Calculated properties

compound & symmetry & case & measured & theory & remark & result \\
\hline
monoclinic NbSn$_{2}$Te$_{6}$ & C2/m, No. 12 & - & - & r2SCAN+D3(BJ) & - & density of electronic states g(E) within roughly 0.2 eV on either side of the Fermi level 0.452 states/eV per atom \\
MnCo7 & Fm-3m & +1% biaxial strain in the (110) plane & - & DFT-LDA & - & calculated E$_{g}$ 0.00 eV \\
Al4As3Sb & I212121 & - & - & r2SCAN meta-GGA & - & effective mass of electrons 0.33 m_e \\
monoclinic CoPtIr$_{2}$Ge$_{2}$Si$_{6}$ & Pm, No. 6 & -2% biaxial strain parallel to (001) & - & r2SCAN+SOC & - & density of electronic states g(E) within roughly 0.4 eV on either side of the Fermi level 0.270 states/eV per atom; total energy per atom referenced to zero strain 5.511 meV/atom; half-trace of the in-plane stress tensor (compression negative) -2.974 GPa \\
orthorhombic lead(II) telluride (PbTe) & Cmcm, No. 63 & - & PbTe (Fm-3m): shear modulus 21.1 GPa (300 K, from measured sound speeds, ultrasonic pulse-echo); PbTe (rock salt, Fm-3m): Young's modulus 54.1 GPa (ultrasonic sound velocity) & DFT (PBEsol) & - & G$_{VRH}$ 19.90 GPa; Young's modulus (Voigt–Reuss–Hill average) 51.65 GPa; C11 54.08 GPa; C12 30.56 GPa; C13 36.91 GPa; C33 73.85 GPa \\
cubic UNi$_{2}$In & Fm$\bar{3}$m, No. 225 & - & - & SevenNet-l3i5 (machine-learned potential) & - & volume per atom 16.9 Å³/atom \\
orthorhombic lead chlorobromide (PbBrCl) & Cmmm, No. 65 & using the CaBrCl cell parameters & - & DFT (PBEsol) & - & effective mass of electrons 0.26 m_e \\
trigonal SrIrRhO$_{6}$ & P$\bar{3}$1c, No. 163 & - & - & optB88-vdW & doubtful: it includes the strain energy of another functional's geometry & energy relative to the ordered P312 structure 0.114 meV/atom \\